Simulation summary

Calculations on a surface Hf atom (bonded to 6 O, and to As of the adsorbate; 1.1 Å below the adsorbate-free surface's top heavy atom) beside intact adsorbed AsH3 on pristine monoclinic HfO2(-111) (at a coverage of 0.76/nm²) with r2SCAN+rVV10 yield a Hf-O bond length (min) of 2.05 Å, a distance from Hf to its farthest bonded O neighbor of 2.26 Å and a bond length between surface Hf and adsorbate As of 2.97 Å.